Relaxed structures from a DFT study of Ta on Si's site at the perfect screw dislocation in Si (Fd-3m)

They can include metastable forms and reference structures, such as a clean host or a free molecule. Learned potentials proposed many of the starting structures, and made any amorphous part.

The defect in the dipole's cell (Si575Ta, charge +1), relaxed in r2SCAN:
576
Lattice="20.3435 -18.8596 1.9249 19.8426 18.8596 -1.9245 0 0 15.3992" pbc="T T T"
Si 28.894 9.806 -0.958
Si 13.279 8.981 -0.698
Si 26.664 9.053 -0.738
Si 13.276 6.622 -0.631
Si 15.503 9.774 -0.553
Si 24.414 13.002 -0.575
Si 17.763 5.876 -0.465
Si 24.442 5.917 -0.542
Si 19.982 6.682 -0.456
Si 19.974 9.038 -0.495
Si 22.196 9.841 -0.538
Si 15.504 12.131 -0.515
Si 22.19 12.2 -0.482
Si 17.722 12.933 -0.439
Si 17.791 3.522 -0.326
Si 17.701 15.288 -0.301
Si 19.912 16.103 -0.282
Si 13.568 -0.453 0.048
Si 15.732 0.365 -0.032
Si 39.047 0.387 0.018
Si 19.84 18.454 -0.032
Si 5.594 0.442 0.085
Si 32.409 0.284 0.24
Si 24.657 -3.502 0.385
Si 13.503 -2.812 0.36
Si 5.487 2.788 0.362
Si 34.539 3.485 0.418
Si 26.893 -2.712 0.528
Si 28.925 0.253 0.504
Si 11.318 -3.703 0.645
Si 32.313 2.668 0.593
Si 7.719 3.515 0.608
Si 11.307 -6.024 0.72
Si 7.713 5.893 0.7
Si 29.159 -6.622 0.816
Si 30.021 6.636 0.838
Si 30.022 9.005 0.914
Si 9.056 -6.692 1.044
Si 9.927 6.667 1.042
Si 9.926 9.035 0.957
Si 31.348 -5.776 1.137
Si 27.793 5.877 1.101
Si 31.314 -3.351 1.152
Si 27.793 3.513 1.152
Si 12.153 9.803 1.167
Si 25.55 9.838 1.228
Si 12.202 2.68 1.347
Si 14.407 5.85 1.339
Si 25.547 12.205 1.299
Si 6.762 -2.667 1.382
Si 16.631 6.646 1.435
Si 23.325 6.701 1.393
Si 16.625 9.002 1.387
Si 23.32 9.059 1.367
Si 18.846 9.805 1.43
Si 14.38 12.91 1.399
Si 4.545 -3.492 1.505
Si 25.57 2.756 1.504
Si 14.423 3.491 1.487
Si 21.104 5.901 1.475
Si 18.839 12.161 1.479
Si 21.057 12.965 1.467
Si 33.584 -2.81 1.554
Si 10.282 -0.55 1.605
Si 18.914 2.735 1.631
Si 21.126 3.545 1.604
Si 21.028 15.319 1.614
Si 25.515 0.412 1.842
Si 23.343 -0.397 1.907
Si 2.19 0.414 1.914
Si 12.401 0.355 1.881
Si 18.986 0.384 1.896
Si 33.63 -0.491 2.014
Si 16.778 -0.431 1.95
Si 6.672 -0.341 2.033
Si 35.795 0.38 1.982
Si 19.159 -16.122 2.194
Si 21.372 -15.306 2.21
Si 21.281 -3.544 2.202
Si 16.83 -2.785 2.183
Si 23.495 -2.733 2.247
Si 21.351 -12.95 2.336
Si 19.091 -6.7 2.337
Si 21.311 -5.896 2.345
Si 14.617 -3.592 2.29
Si 35.672 2.72 2.295
Si 4.362 3.574 2.289
Si 16.889 -12.218 2.383
Si 23.57 -12.146 2.409
Si 16.878 -9.859 2.428
Si 23.57 -9.788 2.439
Si 19.101 -9.057 2.382
Si 14.63 -5.948 2.421
Si 14.661 -13.014 2.48
Si 25.797 -6.623 2.509
Si 10.153 -2.775 2.513
Si 12.412 -9.102 2.624
Si 25.79 -8.978 2.573
Si 12.415 -6.75 2.63
Si 28.058 -3.491 2.581
Si 31.15 3.491 2.602
Si 28.036 -5.858 2.695
Si 8.812 2.87 2.655
Si 31.154 5.854 2.709
Si 8.707 0.563 2.934
Si 28.896 9.812 2.892
Si 7.935 -5.872 3.035
Si 28.792 0.523 2.956
Si 11.057 5.857 3.035
Si 32.492 -6.691 3.067
Si 28.907 2.838 3.069
Si 26.682 6.652 3.096
Si 13.271 9.014 3.145
Si 26.676 9.026 3.109
Si 7.945 -3.501 3.157
Si 30.274 -2.756 3.196
Si 11.06 3.489 3.179
Si 13.279 6.648 3.217
Si 24.446 5.915 3.308
Si 15.503 9.778 3.297
Si 22.193 9.834 3.307
Si 15.498 12.132 3.334
Si 24.41 12.992 3.263
Si 24.461 3.563 3.431
Si 17.755 5.87 3.382
Si 19.976 6.676 3.39
Si 19.97 9.033 3.353
Si 22.187 12.192 3.364
Si 17.717 12.936 3.413
Si 34.718 -3.6 3.468
Si 3.394 -2.722 3.489
Si 15.56 2.703 3.471
Si 22.246 2.76 3.546
Si 17.778 3.513 3.519
Si 36.929 -2.787 3.568
Si 17.696 15.291 3.555
Si 19.906 16.104 3.577
Si 26.735 -0.365 3.747
Si 3.234 -0.382 3.831
Si 20.097 -0.406 3.848
Si 15.602 0.359 3.826
Si 22.287 0.412 3.815
Si 13.377 -0.459 3.929
Si 36.919 -0.438 3.852
Si 5.401 0.434 3.905
Si 39.11 0.386 3.871
Si 19.841 18.452 3.866
Si 32.516 0.363 3.955
Si 22.495 -16.096 4.109
Si 17.95 -3.57 4.122
Si 20.162 -2.757 4.097
Si 18.045 -15.334 4.155
Si 24.632 -3.498 4.237
Si 13.489 -2.805 4.208
Si 30.408 -0.576 4.201
Si 5.471 2.793 4.215
Si 18.017 -12.981 4.287
Si 24.689 -12.932 4.337
Si 20.236 -12.177 4.273
Si 20.225 -9.821 4.31
Si 22.447 -9.019 4.35
Si 15.756 -6.727 4.333
Si 22.438 -6.661 4.296
Si 17.974 -5.925 4.256
Si 34.531 3.496 4.277
Si 13.542 -12.239 4.45
Si 15.76 -9.083 4.368
Si 24.66 -5.857 4.39
Si 26.852 -2.687 4.358
Si 32.312 2.69 4.425
Si 26.912 -12.149 4.505
Si 13.541 -9.886 4.507
Si 26.912 -9.794 4.515
Si 11.257 -3.531 4.459
Si 7.656 3.684 4.496
Si 11.265 -5.907 4.555
Si 7.669 6.003 4.568
Si 29.15 -6.686 4.684
Si 30.018 6.654 4.693
Si 29.141 -9.043 4.759
Si 9.929 9.024 4.816
Si 30.022 9.016 4.765
Si 9.051 -6.68 4.898
Si 9.921 6.667 4.891
Si 31.402 -6.022 5.007
Si 27.8 5.886 5.009
Si 31.417 -3.705 5.067
Si 27.793 3.52 5.093
Si 12.161 9.767 5.058
Si 25.542 9.844 5.061
Si 25.538 12.205 5.141
Si 6.771 -2.699 5.203
Si 12.212 2.653 5.225
Si 14.402 5.847 5.188
Si 23.319 6.702 5.239
Si 16.625 8.999 5.238
Si 23.317 9.058 5.214
Si 4.55 -3.509 5.343
Si 14.43 3.48 5.342
Si 21.099 5.904 5.32
Si 16.63 6.641 5.286
Si 18.848 9.804 5.28
Si 18.841 12.161 5.329
Si 14.383 12.902 5.259
Si 21.062 12.967 5.316
Si 33.598 -2.821 5.398
Si 25.569 2.781 5.366
Si 21.118 3.549 5.448
Si 8.684 0.532 5.457
Si 18.906 2.736 5.475
Si 21.038 15.324 5.463
Si 6.565 -0.375 5.74
Si 18.965 0.385 5.721
Si 25.643 0.438 5.662
Si 33.674 -0.47 5.772
Si 16.775 -0.433 5.753
Si 23.431 -0.38 5.753
Si 2.201 0.411 5.826
Si 35.833 0.36 5.815
Si 12.3 0.325 5.876
Si 19.172 -16.124 6.044
Si 16.824 -2.784 6.023
Si 21.382 -15.314 6.059
Si 14.614 -3.594 6.134
Si 21.282 -3.534 6.057
Si 23.496 -2.721 6.104
Si 35.681 2.702 6.132
Si 4.358 3.572 6.147
Si 21.358 -12.958 6.187
Si 16.891 -12.208 6.235
Si 19.103 -9.05 6.235
Si 19.092 -6.695 6.191
Si 21.311 -5.89 6.198
Si 14.67 -13.008 6.337
Si 23.576 -12.156 6.26
Si 16.881 -9.852 6.28
Si 23.566 -9.801 6.289
Si 14.632 -5.949 6.262
Si 12.409 -9.088 6.449
Si 25.793 -9.02 6.419
Si 12.409 -6.732 6.434
Si 25.783 -6.659 6.353
Si 28 -3.517 6.396
Si 8.819 2.756 6.364
Si 31.123 3.483 6.449
Si 28.008 -5.88 6.537
Si 10.163 -2.885 6.505
Si 31.14 5.851 6.557
Si 30.36 -0.601 6.685
Si 28.893 9.812 6.744
Si 10.265 -0.578 6.781
Si 7.92 -5.872 6.891
Si 30.251 -2.909 6.908
Si 11.041 5.85 6.885
Si 26.649 6.725 6.936
Si 32.508 -6.745 6.989
Si 7.916 -3.504 7.034
Si 28.902 2.764 7.023
Si 11.028 3.481 7.004
Si 13.278 8.98 7.016
Si 26.658 9.071 6.955
Si 13.276 6.621 7.075
Si 24.418 12.994 7.118
Si 17.764 5.876 7.235
Si 24.436 5.928 7.156
Si 19.984 6.68 7.242
Si 19.976 9.036 7.204
Si 15.503 9.771 7.15
Si 22.199 9.838 7.158
Si 15.502 12.127 7.19
Si 22.192 12.196 7.216
Si 34.713 -3.606 7.317
Si 3.413 -2.725 7.333
Si 15.58 2.711 7.329
Si 24.44 3.575 7.283
Si 17.719 12.932 7.266
Si 36.918 -2.79 7.429
Si 22.23 2.766 7.392
Si 17.793 3.522 7.375
Si 17.695 15.288 7.406
Si 19.906 16.102 7.423
Si 32.374 0.31 7.623
Si 22.266 0.415 7.628
Si 13.57 -0.45 7.748
Si 3.366 -0.382 7.702
Si 20.067 -0.404 7.679
Si 26.628 -0.387 7.684
Si 36.863 -0.444 7.728
Si 15.735 0.368 7.669
Si 39.053 0.381 7.741
Si 19.825 18.451 7.694
Si 5.591 0.439 7.792
Si 20.151 -2.754 7.945
Si 28.737 0.546 7.9
Si 22.49 -16.094 7.974
Si 18.047 -15.339 8.001
Si 17.94 -3.564 7.971
Si 18.018 -12.985 8.133
Si 20.236 -12.18 8.119
Si 22.434 -6.667 8.146
Si 17.967 -5.921 8.107
Si 24.631 -3.512 8.084
Si 13.505 -2.81 8.06
Si 5.485 2.785 8.066
Si 34.522 3.47 8.106
Si 24.69 -12.932 8.199
Si 20.224 -9.825 8.159
Si 15.755 -9.081 8.22
Si 22.445 -9.023 8.198
Si 15.747 -6.724 8.185
Si 24.656 -5.869 8.235
Si 26.85 -2.708 8.22
Si 32.305 2.642 8.227
Si 13.528 -12.227 8.296
Si 11.32 -3.701 8.345
Si 7.717 3.511 8.312
Si 26.905 -12.132 8.405
Si 13.527 -9.864 8.353
Si 26.906 -9.783 8.394
Si 11.308 -6.021 8.42
Si 7.71 5.887 8.405
Si 29.139 -6.681 8.53
Si 30.018 6.664 8.544
Si 29.142 -9.042 8.613
Si 30.026 9.024 8.621
Si 9.057 -6.689 8.744
Si 9.925 6.659 8.749
Si 9.924 9.024 8.671
Si 27.763 6.004 8.844
Si 31.363 -5.939 8.865
Si 31.359 -3.585 8.922
Si 27.741 3.687 8.895
Si 12.153 9.784 8.9
Si 25.548 9.845 8.931
Si 12.204 2.681 9.049
Si 14.408 5.851 9.044
Si 25.548 12.209 8.999
Si 6.764 -2.67 9.081
Si 16.633 6.645 9.136
Si 23.324 6.705 9.096
Si 16.627 9.002 9.09
Si 23.32 9.062 9.069
Si 18.849 9.803 9.131
Si 14.375 12.91 9.103
Si 4.548 -3.498 9.202
Si 33.574 -2.833 9.243
Si 25.56 2.795 9.205
Si 14.424 3.491 9.19
Si 21.105 5.902 9.177
Si 18.841 12.159 9.18
Si 21.059 12.963 9.167
Si 10.285 -0.549 9.304
Si 18.917 2.736 9.335
Si 21.129 3.547 9.311
Si 21.029 15.317 9.314
Si 25.475 0.44 9.518
Si 33.448 -0.497 9.559
Si 23.318 -0.383 9.604
Si 2.18 0.412 9.63
Si 12.404 0.356 9.582
Si 18.99 0.386 9.606
Si 16.782 -0.428 9.655
Si 6.676 -0.343 9.734
Si 35.67 0.346 9.659
Si 19.157 -16.126 9.898
Si 21.368 -15.309 9.914
Si 21.276 -3.54 9.903
Si 16.832 -2.782 9.885
Si 23.484 -2.722 9.945
Si 21.348 -12.954 10.039
Si 19.09 -6.7 10.038
Si 21.308 -5.894 10.047
Si 14.62 -3.588 9.991
Si 35.647 2.693 9.98
Si 4.36 3.575 9.992
Si 16.885 -12.221 10.079
Si 23.566 -12.151 10.111
Si 16.878 -9.862 10.127
Si 23.564 -9.794 10.141
Si 19.1 -9.057 10.084
Si 14.633 -5.943 10.122
Si 14.662 -13.026 10.17
Si 25.781 -6.636 10.207
Si 10.155 -2.774 10.213
Si 12.416 -9.091 10.325
Si 25.782 -8.988 10.275
Si 12.419 -6.742 10.332
Si 28.009 -3.518 10.258
Si 31.148 3.472 10.258
Si 28.016 -5.878 10.392
Si 28.762 0.57 10.37
Si 8.813 2.869 10.357
Si 31.16 5.84 10.394
Si 8.71 0.562 10.634
Si 28.897 9.823 10.599
Si 7.937 -5.871 10.736
Si 28.901 2.859 10.721
Si 11.059 5.855 10.741
Si 32.492 -6.716 10.828
Si 30.24 -2.859 10.833
Si 26.664 6.712 10.831
Si 26.667 9.069 10.834
Si 7.948 -3.501 10.857
Si 11.061 3.487 10.882
Si 13.282 6.644 10.928
Si 13.274 9.01 10.867
Si 24.443 5.929 11.018
Si 15.504 9.781 10.999
Si 22.194 9.834 11.01
Si 15.498 12.137 11.037
Si 24.412 12.991 10.966
Si 24.466 3.575 11.142
Si 17.757 5.869 11.084
Si 19.977 6.676 11.092
Si 19.972 9.032 11.054
Si 22.189 12.191 11.065
Si 17.717 12.938 11.113
Si 34.704 -3.596 11.169
Si 3.397 -2.726 11.187
Si 15.563 2.701 11.172
Si 17.78 3.513 11.221
Si 36.911 -2.786 11.274
Si 22.253 2.766 11.256
Si 17.693 15.295 11.253
Si 19.904 16.106 11.273
Si 26.764 -0.33 11.366
Si 3.241 -0.384 11.533
Si 15.605 0.358 11.529
Si 22.305 0.417 11.534
Si 19.828 18.456 11.548
Si 13.379 -0.458 11.63
Si 20.111 -0.401 11.56
Si 36.807 -0.438 11.555
Si 32.384 0.298 11.616
Si 5.406 0.435 11.605
Si 39.036 0.38 11.579
Si 30.219 -0.667 11.659
Si 22.492 -16.096 11.814
Si 17.953 -3.568 11.825
Si 20.166 -2.753 11.802
Si 18.025 -15.35 11.854
Si 24.643 -3.476 11.926
Si 13.49 -2.803 11.909
Si 5.474 2.795 11.915
Si 18.008 -12.992 11.983
Si 24.689 -12.93 12.039
Si 20.229 -12.181 11.973
Si 20.224 -9.822 12.011
Si 15.757 -6.726 12.034
Si 22.444 -6.653 11.997
Si 17.975 -5.923 11.957
Si 26.861 -2.641 12.041
Si 34.514 3.465 11.969
Si 13.542 -12.243 12.136
Si 15.76 -9.084 12.067
Si 22.447 -9.013 12.051
Si 24.667 -5.837 12.088
Si 32.279 2.64 12.097
Si 26.911 -12.144 12.208
Si 13.542 -9.889 12.204
Si 26.912 -9.787 12.218
Si 11.259 -3.526 12.16
Si 7.659 3.688 12.196
Si 11.267 -5.902 12.256
Si 7.672 6.009 12.268
Si 29.142 -6.67 12.389
Si 30.027 6.646 12.379
Si 29.139 -9.031 12.464
Si 9.93 9.037 12.517
Si 30.027 9.011 12.464
Si 9.053 -6.672 12.603
Si 9.923 6.676 12.592
Si 31.371 -5.954 12.736
Si 27.811 5.883 12.706
Si 31.343 -3.614 12.819
Si 27.828 3.51 12.76
Si 12.153 9.802 12.763
Si 25.537 9.858 12.783
Si 6.773 -2.699 12.902
Si 12.213 2.651 12.926
Si 14.407 5.839 12.89
Si 23.317 6.704 12.947
Si 16.627 9.001 12.937
Si 23.315 9.061 12.92
Si 25.535 12.215 12.855
Si 4.553 -3.51 13.043
Si 14.431 3.474 13.043
Si 21.098 5.904 13.025
Si 16.631 6.642 12.986
Si 18.849 9.804 12.979
Si 18.844 12.162 13.026
Si 14.38 12.914 12.958
Si 21.064 12.969 13.014
Si 33.563 -2.838 13.099
Si 25.6 2.783 13.068
Si 8.689 0.532 13.155
Si 18.909 2.736 13.179
Si 21.121 3.55 13.154
Si 21.04 15.326 13.158
Si 6.571 -0.374 13.438
Si 18.97 0.384 13.427
Si 25.74 0.442 13.351
Si 33.491 -0.496 13.506
Si 16.779 -0.434 13.456
Si 23.498 -0.369 13.462
Si 2.194 0.414 13.515
Si 35.699 0.366 13.54
Si 12.299 0.324 13.576
Si 19.158 -16.126 13.742
Si 16.825 -2.784 13.725
Si 21.375 -15.313 13.759
Si 14.615 -3.594 13.835
Si 21.296 -3.528 13.758
Si 23.516 -2.713 13.804
Si 35.66 2.708 13.838
Si 4.361 3.579 13.844
Si 21.359 -12.953 13.886
Si 16.88 -12.223 13.93
Si 19.1 -9.054 13.935
Si 19.095 -6.695 13.891
Si 21.316 -5.886 13.898
Si 14.654 -13.029 14.025
Si 23.581 -12.141 13.96
Si 16.876 -9.861 13.979
Si 23.582 -9.778 13.988
Si 25.823 -6.599 14.05
Si 14.633 -5.949 13.962
Ta 30.573 0.371 14.017
Si 12.411 -9.09 14.146
Si 25.812 -8.976 14.117
Si 12.41 -6.732 14.133
Si 28.101 -3.363 14.069
Si 8.821 2.757 14.062
Si 28.054 -5.767 14.23
Si 10.163 -2.884 14.206
Si 31.166 3.461 14.15
Si 31.152 5.849 14.244
Si 30.281 -2.327 14.505
Si 10.265 -0.578 14.482
Si 7.919 -5.868 14.595
Si 28.997 2.579 14.599
Si 11.042 5.851 14.581
Si 26.663 6.698 14.638
Si 32.491 -6.695 14.7
Si 7.916 -3.501 14.736
Si 11.029 3.482 14.702
Si 34.708 -3.593 15.02
Si 3.414 -2.723 15.03
Si 15.579 2.708 15.028
Si 24.456 3.562 14.982
Si 36.916 -2.786 15.124
Si 22.241 2.762 15.093
Si 22.298 0.41 15.326
Si 3.369 -0.379 15.388
Si 20.087 -0.404 15.379
Si 26.72 -0.386 15.419
Si 36.85 -0.437 15.402
Si 20.157 -2.755 15.644
Si 22.492 -16.091 15.669
Si 18.037 -15.344 15.7
Si 17.944 -3.564 15.67
Si 18.011 -12.988 15.831
Si 20.232 -12.181 15.817
Si 22.445 -6.66 15.844
Si 17.967 -5.921 15.805
Si 24.696 -12.922 15.896
Si 20.227 -9.824 15.857
Si 15.755 -9.084 15.918
Si 22.45 -9.017 15.896
Si 15.747 -6.726 15.884
Si 24.671 -5.858 15.935
Si 13.538 -12.235 15.99
Si 26.911 -12.113 16.101
Si 13.526 -9.868 16.05
Si 26.919 -9.757 16.089
Si 29.152 -8.998 16.305
